transition-state theory on ωB97M-V//r2SCAN+rVV10 gives the reaction O-[C3H9Si]* + Hf(NMe2)4 → O-Hf(NMe2)3* + [C3H9Si]NMe2 (Hf(NMe2)4 = tetrakis(dimethylamido)hafnium) at a full inhibitor layer of chlorotrimethylsilane (bound by SiMe3Cl + H* → SiC3H9* + HCl; 2.5 per nm²) on a-HfO2 slab with 6.7 surface OH per nm² (1.19 nm² slab cell, gas phase at 10 Pa) (remark: not checked against measurements; an unconfirmed saddle; one patch of a glass that a learned potential made; other bonds change too; with estimated vibrations) a log10(k/s⁻¹) from the adsorbed state at 250 °C of -9.8.